Computed values

Crystal & Space group & Theory & Remark & Hole mass (harmonic mean over directions) [m_e] \\
\hline
BaCuPTe4 & No. 82 & DFT-r2SCAN & doubtful: the gap is so narrow that the bands may be inverted & 0.356 \\
SnSiO4 & No. 65 & DFT-PBEsol & - & 1.339 \\